PET-OMAD-S (machine-learned potential) gives tetragonal LuSi2TaO8 in I-4 a bulk modulus of 215 GPa. rVV10 predicts that tetragonal Pb4F4I3Br in I4mm has a bulk modulus of 28 GPa. GGA-PBEsol predicts that La8Se3S9 in Pm has a bulk modulus of 75 GPa. PET-OMAD-S (machine-learned potential) predicts that monoclinic Mg6SSe5 in C2/m has a bulk modulus of 65 GPa. GGA-PBEsol gives rutile tin dioxide a bulk modulus of 190 GPa. In the lab, it shows a bulk modulus of 203 GPa (rutile). HSE predicts that tetragonal Sc3Pd2Ni in P4/mmm has a bulk modulus of 116 GPa. GGA-PBEsol gives tetragonal Mg2Rh4AlSi in P4/mmm a bulk modulus of 186 GPa. PET-OMat-S (machine-learned potential) predicts that RuRh2Pt in I-4m2 has a bulk modulus of 257 GPa. HISS predicts that orthorhombic La4BiSbO4 in Cmmm has a bulk modulus of 68 GPa. GGA-PBEsol gives monoclinic ZnPb3S4 in C2/m a bulk modulus of 41 GPa. vdW-DF3-opt2 gives trigonal BiTeF in P3m1 a bulk modulus of 34 GPa. HSE gives orthorhombic ordered Zr2As0.5P0.5 in Imma a bulk modulus of 140 GPa.